crystal	space group	system	method	remark	result
CsK2Fe8Te8	Immm, orthorhombic	-	DFT (r2SCAN)	-	magnetic moment per atom 0.00 μB per atom
bismuth pyrotitanate	P212121, orthorhombic	-	r²SCAN+U	-	rigidity modulus 57 GPa; Young's modulus 148 GPa
BaAg2S2	Pnma, orthorhombic	-	HSE06+D3	-	calculated smallest direct band-gap energy Eg,dir 1.45 eV; calculated electronic band gap Eg with SOC included 1.44 eV; ρ 6.23 g/cm^3; energy relative to competing phases -13 meV/atom
Pt2TiO6	C2/m, monoclinic	-	r²SCAN+U	-	E_form -1.55 eV per atom
NbMo2C2	Cmcm, orthorhombic	(011) slab	DFT (PBEsol)	-	work function Φ 4.21 eV
Sc2TiB4O	R-3m	-	DFT (r2SCAN)	-	ρ 4.23 g/cm^3; energy relative to competing phases 14 meV/atom; E_coh 6.62 eV per atom; DOS(EF) 0.22 per eV per atom
SrRhAl3Si3	Pmm2, orthorhombic	-	DFT (r2SCAN)	-	atomic volume 18.1 A^3/atom
O3-NaRhO2	-	-	DFT (r2SCAN)	-	rigidity modulus 76 GPa; Young's modulus 192 GPa
Nd6YGa	P4/mmm, tetragonal	-	DFT (r2SCAN)	4f moments left out	largest site-resolved magnetic moment 0.27 μB; net magnetization 0.00 T; magnitude of the spin polarisation P at the Fermi energy 0.00 %; energy change from FM to the most stable non-FM ordering -10 meV per magnetic atom
TiSeS	R3m, rhombohedral	(10-11) slab	r²SCAN+rVV10	-	surface formation energy 0.81 J/m^2
NiGa12O19	C2/m	-	DFT (r2SCAN)	-	magnetic moment per atom 0.00 μB per atom
MgZnSe2	Pmn21, orthorhombic	-	HSE06, with r²SCAN's spin-orbit correction	-	calculated photodiode band gap 2.88 eV
ScTi4C4O	I4/m	spin-orbit: if heavy	phonons alone in r²SCAN, at 300 K	-	intrinsic (phonon-limited) resistivity ρ at 300 K 16.35 μΩ·cm; electron MFP at 300 K (r²SCAN, incl. SOC correction if any) 12.2 nm
hafnium lead carbide	R-3m, rhombohedral	-	DFT (r2SCAN)	-	ρ 13.20 g/cm^3; energy relative to competing phases 45 meV/atom; E_coh 6.47 eV per atom; DOS(EF) 0.40 per eV per atom
Ra5ThAu2Hg2	P4/mmm	-	isotropic Eliashberg theory in PBEsol	-	Tc (isotropic Migdal–Eliashberg) 1.0 K
Na3Cu3SeS2	Cmcm, orthorhombic	-	r²SCAN with spin-orbit coupling	-	Rashba contribution to the spin texture at the conduction band edge (r2SCAN) 0.00 %; valley splitting at the valence band maximum (r2SCAN) 0.000 meV
Sr2Hf3O8	C2/m, monoclinic	-	hybrid DFT (HSE06)	-	BTE-calculated a-axis lattice thermal conductivity κL at T = 300 K at the HSE06 level 5.32 W m⁻¹ K⁻¹; κL along b at 300 K (BTE, HSE06) 7.27 W m⁻¹ K⁻¹; κL,c (300 K, BTE, HSE06) 8.44 W m⁻¹ K⁻¹; cutoff MFP giving half of the total lattice thermal conductivity at 300 K by the BTE with the HSE06 hybrid functional 69.9 nm; κL,avg (300 K, isotopically pure, BTE, HSE06) 6.94 W m⁻¹ K⁻¹; four-phonon scattering fraction for heat-carrying phonons at 300 K (BTE, HSE06) 3.7 %
TaW4H	Cmcm	-	r²SCAN+D4	-	atomic volume 14.0 A^3/atom
W5B4C	P-4m2, tetragonal	-	DFT (r2SCAN)	-	TDDFT reflectance at 58.4 nm 42.5 %; TDDFT reflectance at 30.4 nm 0.29 %; inverse absorption coefficient α⁻¹ at 58.4 nm from time-dependent density functional theory 5.5 nm; inverse absorption coefficient α⁻¹ at 30.4 nm from time-dependent density functional theory 22.5 nm
BiSc7Se12	C2/m, monoclinic	-	DFT (r2SCAN)	-	magnetic moment per atom 0.00 μB per atom
KNaGa2BiSb7	Pmn21	temperature: 600, bands: hse06, carriers: electrons, doping: 19	r²SCAN's bands fitted to HSE06's (with spin-orbit coupling)	-	Eg used (HSE06+SOC) 0.63 eV
NbMo2Al	Cmmm, orthorhombic	-	DFT (r2SCAN)	-	second-highest principal plasma energy divided by the highest 0.87; planar-surface αs 35 %; daylight transmittance at a film thickness of 10 nm 14 %; negative of the ratio of the real to the imaginary part of the permittivity at 633 nm 0.10; reflectance at 633 nm 63 %; reflectance difference between polarizations at 633 nm 5 points
ScCoAl2	Cmcm, orthorhombic	-	DFT (r2SCAN)	-	E_form -0.51 eV per atom
InSn	I41md, tetragonal	-	DFT (r2SCAN)	-	magnetic moment per atom 0.00 μB per atom